DFT results

IrIn2 (Fddd, orthorhombic), (010) face, half a layer of Ir2In2 termination above In | r2SCAN | surface energy 1.03 J/m2
SrLaO (C2/m), (001) surface, ending in LaO over Sr, Sr, LaO and LaO | r²SCAN+rVV10 | surface energy 0.61 J/m2